Computed values

GaN(0001) with an overlayer of Al2O3, Al atom (bonded to 4 O at 1.73 to 1.83 Å; 2.3 Å from the defect's centre; 2.1 Å into the amorphous Al2O3 from the interface at the Ga face (0001) of GaN) at an O vacancy with added 2 H (charge +4; 1.7 Å into the amorphous Al2O3 from the interface at the Ga face (0001) of GaN) in a stack / DFT-HSE06 (remark: one small model of the interface; the glass has partly ordered; includes a wider rearrangement of the stack; the passivant doesn't stay bonded at the defect) / intrinsic-atomic-orbital (IAO) charge of Al (ground state): 1.36 e
amorphous In3GaZn2O8 with an amorphous Al2O3 overlayer, Al atom (bonded to 4 O at 1.75 to 1.91 Å and 1 F at 1.87 Å; bonded to the added F; 2.2 Å into the amorphous Al2O3 from the interface) at an O vacancy with added F (charge +1; 1.8 Å into the amorphous Al2O3 from the interface) in a stack / DFT-HSE06 (remark: one small model of the interface; includes a wider rearrangement of the stack) / intrinsic-atomic-orbital (IAO) charge of Al (ground state): 1.35 e